Compound & Symmetry & Functional & Electronic contribution to the dielectric constant & Ionic contribution to the dielectric constant & Refraction index & Double refraction & sub-bandgap reflectance & Electronic polarizability [Å³ per formula unit] \\
\hline
SnV4S8 & F-43m & r²SCAN+U and PBEsol+U & 11.2 & 2.16 & 3.35 & 0.082 & 0.292 & 47.3 \\